Simulation summary

1. Na2SeO (P-6m2), at 5 GPa: HSE06@PBE calculated E_g^dir 1.259 eV